Calculated properties

Calculations on a neutral vacancy on the tellurium sublattice (site 5 of 5) in Pb<sub>4</sub>Sn<sub>3</sub>Se<sub>2</sub>Te<sub>5</sub> (space group No. 8) (supercell size: 42 atoms, reference: pure elements) with PET-OMat-S (machine-learned potential) yield an energy of formation of 1.88 eV.
Calculations on a neutral native yttrium interstitial in Y<sub>3</sub>Zr<sub>3</sub>TaN<sub>8</sub> (space group No. 166) (supercell size: 60 atoms, reference: pure elements) with r2SCAN (remark: doubtful) yield an energy of formation of -3.21 eV.
With PBEsol, we obtain for a neutral tin antisite on the tellurium site (3-fold site) in SnGe<sub>4</sub>Se<sub>3</sub>Te<sub>2</sub> (space group No. 8) (supercell size: 30 atoms, reference: pure elements) an energy of formation of 1.25 eV.
Calculations on a neutral C vacancy (site 2 of 3) in Ti3Nb2Al2C3 (space group R3m) (40-atom cell, from the pure elements) with PET-MAD-S 1.6 (machine-learned potential) yield an energy of formation of 2.37 eV.
Calculations on a neutral Au-on-Bi antisite in Au2Ag2SnBi (space group I4mm) (30-atom cell, from the pure elements) with PBEsol yield an energy of formation of 0.36 eV.
With r2SCAN, we obtain for a neutral aluminum antisite on the indium site (site 5 of 5) in In<sub>5</sub>AlP<sub>5</sub>As (space group No. 6) (supercell size: 24 atoms, reference: pure elements) an energy of formation of -0.63 eV.
With PBEsol, we obtain for a neutral strontium antisite on the platinum site in Sr<sub>2</sub>CoPtN (space group No. 123) (supercell size: 30 atoms, reference: pure elements) an energy of formation of 1.52 eV.
With MACE-MPA-0 (machine-learned potential), we obtain for neutral interstitial nitrogen in BaLa<sub>8</sub>Ir<sub>4</sub> (space group No. 2) (supercell size: 26 atoms, reference: pure elements) an energy of formation of -1.51 eV.
Calculations on a neutral native oxygen interstitial in indium titanate (space group No. 63) (supercell size: 48 atoms, reference: pure elements) with MACE-MPA-0 (machine-learned potential) yield an energy of formation of 1.05 eV.
With HSE06, we obtain for a neutral aluminum antisite on the phosphorus site in Al<sub>6</sub>PAsSb<sub>4</sub> (space group No. 1) (supercell size: 48 atoms, reference: pure elements) (remark: doubtful: it includes the strain energy of another functional's geometry) an energy of formation of 3.43 eV.
With PBEsol, we obtain for a neutral zinc antisite on the gold site in Ni<sub>2</sub>AuZn (space group No. 123) (supercell size: 32 atoms, reference: pure elements) an energy of formation of -0.51 eV.
With r2SCAN, we obtain for a neutral palladium antisite on the bismuth site in Ti<sub>2</sub>Pd<sub>2</sub>GaBi (space group No. 122) (supercell size: 24 atoms, reference: pure elements) an energy of formation of 1.90 eV.
With MACE-MPA-0 (machine-learned potential), we obtain for a neutral ruthenium antisite on the lithium site in LiRuO<sub>3</sub> (space group No. 12) (supercell size: 30 atoms, reference: pure elements) an energy of formation of 1.85 eV.
With PET-OMAD-S (machine-learned potential), we obtain for a neutral indium antisite on the strontium site (5-fold site) in Ba<sub>2</sub>Sr<sub>3</sub>In<sub>5</sub>Sn (space group No. 187) (supercell size: 33 atoms, reference: pure elements) an energy of formation of 0.94 eV.
Calculations on a neutral vacancy on the cesium sublattice in Cs<sub>2</sub>PdTeO<sub>6</sub> (space group No. 164) (supercell size: 30 atoms, reference: pure elements) with HSE06 (remark: doubtful: it includes the strain energy of another functional's geometry) yield an energy of formation of 6.07 eV.
With rev-vdW-DF2, we obtain for a neutral chromium antisite on the nitrogen site in Cr<sub>3</sub>N (space group No. 149) (in the nitrogen-rich limit, using a cell of 24 atoms) (remark: doubtful: it includes the strain energy of another functional's geometry) an energy of formation of 6.12 eV.
With PET-OMat-S (machine-learned potential), we obtain for a neutral titanium antisite on the zinc site (next to 1 Ti, 6 Zn and 7 Zr) in Zr<sub>5</sub>TiZn<sub>6</sub> (space group No. 65) (supercell size: 36 atoms, reference: pure elements) an energy of formation of 0.90 eV.
With r2SCAN, we obtain for a neutral vacancy on the molybdenum sublattice (site 2 of 3) in VMo<sub>3</sub>Ga<sub>2</sub>C<sub>2</sub> (space group No. 156) (supercell size: 32 atoms, reference: pure elements) an energy of formation of 0.99 eV.
Calculations on a neutral vacancy on the palladium sublattice (5-fold site) in Pd<sub>5</sub>Sn<sub>7</sub> (space group No. 107) (in the tin-rich limit, using a cell of 36 atoms) with r2SCAN yield an energy of formation of 0.35 eV.
With HSE06, we obtain for a neutral vacancy on the gold sublattice in V<sub>3</sub>Au<sub>2</sub> (space group No. 139) (in the gold-rich limit, using a cell of 25 atoms) (remark: doubtful: it includes the strain energy of another functional's geometry) an energy of formation of 1.67 eV.
Calculations on a neutral Ca-on-Ta antisite in Ca2LaTaN4 (space group Pmn21) (32-atom cell, from the pure elements) with r2SCAN yield an energy of formation of 7.91 eV.
With PBEsol, we obtain for a neutral gallium antisite on the cobalt site in Co<sub>3</sub>GaAl<sub>3</sub> (space group No. 166) (supercell size: 28 atoms, reference: pure elements) an energy of formation of 1.99 eV.
With PBEsol, we obtain for a neutral vacancy on the copper sublattice in Pd<sub>5</sub>CuSn<sub>2</sub> (space group No. 55) (supercell size: 32 atoms, reference: pure elements) an energy of formation of 0.78 eV.
Calculations on a neutral vacancy on the zirconium sublattice (next to 2 Bi, 3 Ga and 10 Zr) in Zr<sub>10</sub>Ga<sub>3</sub>Bi<sub>3</sub> (space group No. 189) (supercell size: 32 atoms, reference: pure elements) with r2SCAN+SOC (remark: doubtful: it includes the strain energy of another functional's geometry) yield an energy of formation of 3.02 eV.
With r2SCAN, we obtain for a neutral cobalt antisite on the iron site in FeCo<sub>2</sub>Ga<sub>4</sub> (space group No. 139) (supercell size: 28 atoms, reference: pure elements) (remark: doubtful) an energy of formation of -0.27 eV.
With SevenNet-l3i5 (machine-learned potential), we obtain for a neutral Nb vacancy (site 3 of 5) in Ta2Nb9 (space group C2/m) (33-atom cell, Nb-rich) an energy of formation of 2.76 eV.
Calculations on a neutral vacancy on the antimony sublattice (site 6 of 6) in Ga<sub>2</sub>Al<sub>2</sub>AsSb<sub>3</sub> (space group No. 6) (supercell size: 32 atoms, reference: pure elements) with LDA (remark: doubtful: it includes the strain energy of another functional's geometry) yield an energy of formation of 3.00 eV.
With PET-OMat-S (machine-learned potential), we obtain for neutral interstitial boron in Ru<sub>2</sub>CuAl<sub>3</sub> (space group No. 129) (supercell size: 24 atoms, reference: pure elements) an energy of formation of 2.64 eV.
With r2SCAN, we obtain for a neutral vacancy on the indium sublattice (site 3 of 3) in In<sub>3</sub>GaAl<sub>4</sub>Sb<sub>8</sub> (space group No. 6) (supercell size: 32 atoms, reference: pure elements) an energy of formation of 2.65 eV.
Calculations on a neutral vacancy on the gallium sublattice (8-fold site) in Mg<sub>2</sub>Ga<sub>5</sub> (space group No. 139) (in the magnesium-rich limit, using a cell of 28 atoms) with SevenNet-0 (machine-learned potential) yield an energy of formation of 0.48 eV.
Calculations on a neutral Fe vacancy (site 2 of 2) in Fe3RhSb8 (space group P2/m) (24-atom cell, from the pure elements) with OFR2 (remark: doubtful: it includes the strain energy of another functional's geometry) yield an energy of formation of 1.07 eV.
With r2SCAN+D4, we obtain for a neutral Al vacancy in chalcopyrite AgAlS2 (space group I-42d) (40-atom cell, from the pure elements) an energy of formation of 6.44 eV.